Calculated properties

amorphous In-Zn-O with In:Zn = 2:1, In atom (bonded to 6 O; 2.85 Å from the defect) at interstitial H (charge +1; as a hydroxyl; nearest metals Zn at 2.7 Å, In at 2.7 Å, In at 2.9 Å, Zn at 3.0 Å and In at 3.2 Å) by LAK on r2SCAN geometries (remark: such values missed their lab check, which had only other elements; a learned potential made the glass) -> quadrupole coupling C_Q of ¹¹⁵In 191 MHz
interstitial-type H defect near the boundary of non-crystalline Hf0.5Zr0.5O2 on non-crystalline SiO2, 0.1 Å from interface 1 in a-Hf0.5Zr0.5O2, bonded to 1 O for q = +1 and to 1 Hf for q = -1, E_F at the VBM of a-Hf0.5Zr0.5O2, relative to H2 molecules by HISS (remark: one site in one model; not checked against measurements) -> formation energy (charge 0) 2.37 eV
pristine W(100), one impact of a neutral 25 eV He atom, normal incidence, impact parameters 1.29 and 1.64 Å to two top-layer W atoms, slab at 0 K, depth measured from the topmost host atom, positive inward by r2SCAN molecular dynamics (remark: one trajectory, not a mean) -> distance from the projectile to its nearest atom (at 61.2 fs) 3.55 Å
OH-covered 4H-SiC(0001) (one OH on each outermost Si), etch step (*C)3Si(OH) + HF(g) → (*C)3SiF + H2O(g) (HF replacing OH), A_cell = 0.98 nm² by r2SCAN+rVV10 (remark: not checked against measurements; on the hexagonally stacked one of this polytype's two terraces) -> adsorption energy before reaction (negative if bound) -0.54 eV, reaction energy (from the separated reactants to the separated products) -0.16 eV, reaction energy (from the separated reactants to the adsorbed products, before desorption) -0.65 eV, desorption energy of the gaseous product 0.49 eV
gas-phase dissociative ionization e⁻ + HfCp2(OH) → HfCp2 + OH⁺ + 2 e⁻ by ωB97M-V//ωB97X-D3(BJ) (remark: not checked against measurements; a ground state's spin is unsure) -> thermochemical threshold energy at 0 K 18.54 eV
the gas-phase dissociative electron attachment e⁻ + PtOF2 → PtF2⁻ + O by ωB97M-V//ωB97X-D3(BJ) (remark: not checked against measurements) -> thermochemical threshold energy at 0 K -0.91 eV
bare monoclinic HfO2(-111), surface Hf atom (bonded to 6 O, and to F of the adsorbate; 1.3 Å below the adsorbate-free surface's top heavy atom; one of 2 alike) beside reacted SiF4 (split into F3Si (on Hf and O) and F (on Hf)), coverage 0.76 per nm² by HSE06 ΔSCF on r2SCAN+rVV10 geometries (remark: its lab check passed, but had no case like this; other products may be lower; less sure for a transition metal in a compound) -> core-level Hf 4f7/2 binding-energy shift (relative to the substrate's own line) 0.11 eV
monoclinic (P21/c) ZrO2 with Ga on 6.25% of the cation sites and compensating vacancies on 1.56% of the O sites, stress-free, one quasi-random Zr30Ga2O63 cell by HSE -> mean static permittivity (at fixed strain) 18.9, lowest principal static permittivity (at fixed strain) 16.2, middle principal static permittivity (at fixed strain) 19.5, highest principal static permittivity (at fixed strain) 21.1
Ru(0001), with a quarter layer of O in hcp hollows (2×2), C atom (bonded to 3 H and C; one of 2 alike) of intact adsorbed tricarbonyl(2,3-dimethylbutadiene)ruthenium, coverage 0.99 per nm² by PBEsol ΔSCF on r2SCAN+rVV10 geometries (remark: its lab check passed, but had no case like this; at best metastable, as a reacted form is lower; the hole is probably overscreened in this small cell) -> core-level C 1s binding energy (from the Fermi level, calibrated to one measured line) 284.94 eV
amorphous In-Ga-O with In:Ga = 1:1, O vacancy (charge +1; the missing O was bonded to 3 In and 1 Ga; nearest metals Ga at 1.8 Å, In at 2.3 Å, In at 2.6 Å, In at 2.7 Å and Ga at 3.6 Å) by HSE06 on r2SCAN geometries (remark: not checked against measurements; a learned potential made the glass; this form is never the stable one in HSE06) -> standard deviation of the whole ESR pattern from In, Ga and H hyperfine splittings 99.4 mT, standard deviation of the whole ESR pattern from In, Ga and H hyperfine splittings (without the nucleus that adds most) 26.3 mT, participation ratio of the spin (as a share of a cell of about 180 atoms) 0.030
diamond (100) surface, initially bare with (2×1) symmetric dimers, with 7.9 × 10¹⁴ O atoms/cm² adsorbed, removal of one surface atom as CO2(g), 1.01 nm² slab cell by RPBE//r2SCAN+rVV10 (remark: not checked against measurements; a rebuilt layer, which a real surface needn't reach; an upper bound; its electronic state is in doubt; r2SCAN+rVV10's magnetism here may be an artefact) -> removal energy (at the easiest site found, with any ligands taken from the surface) 2.28 eV
SiHBr2 on Si-terminated C54-TiSi2(111) by optB88-vdW//rev-vdW-DF2 (remark: the same calculation in rev-vdW-DF2 missed its lab check) -> formation energy (against HBr(g), SiH4(g) and H2(g)) -2.44 eV
reaction SnH3Br⁺(g) → SnH3⁺(g) + Br(g) by ωB97M-V//ωB97X-D3(BJ) (remark: not checked against measurements) -> dissociation energy at 0 K 0.93 eV
tetragonal PTO (space group #99), Si(i) defect by DD-RSH-CAM (remark: a lower state may be missing; this method missed its lab check on levels) -> zero phonon line (hole capture at charge +3) 2.53 eV, relaxation energy (hole capture at charge +3) 1.01 eV, mean phonon energy (hole capture at charge +3) 56 meV, lower bound on the Huang Rhys factor (hole capture at charge +3) 18.2, classical barrier to nonradiative capture (hole capture at charge +3) 0.56 eV, emission peak if radiative (hole capture at charge +3) 1.51 eV
silicon-I, C(i)–N(i), charge -1, Cs symmetry, local vibrational mode: the 2nd highest of 6 by HSE06 at r2SCAN's lattice -> harmonic wavenumber (64-site cell, one k-point) 1032 cm-1
Zn/Si co-substituted wurtzite GaN with cation-site fractions of 16.7% Zn and 16.7% Si, (0001) thin film under 0% biaxial strain, one quasirandom Ga32Zn8Si8N48 supercell by r2SCAN+rVV10 (remark: this method missed its lab check) -> optical permittivity perpendicular to c 5.30, optical permittivity along c 5.48